* NaLuTi₂O₆ [Pmn2₁, #31]: r2SCAN formation energy from the elements -3.3 eV per atom
* TaFeP [Pnma, #62]: r2SCAN+rVV10 formation energy from the elements -0.8 eV per atom
* CuAu-ordered GaAlAs2 [P-4m2]: r2SCAN formation energy from the elements -0.5 eV per atom
* Ni₂GaAl₂ [P-3m1, #164]: PBEsol formation energy from the elements -0.6 eV per atom
* GaAlSb₂ [I-42d, #122]: HSEsol formation energy from the elements -0.2 eV per atom
* Cu₂Nb₄O₁₁ [Cc, #9]: r2SCAN formation energy from the elements -2.4 eV per atom
* PuNbO₄ [C2/c, #15]: r2SCAN formation energy from the elements -3.3 eV per atom
* BaZnF4 [Cmc21]: r2SCAN+rVV10 formation energy from the elements -3.4 eV per atom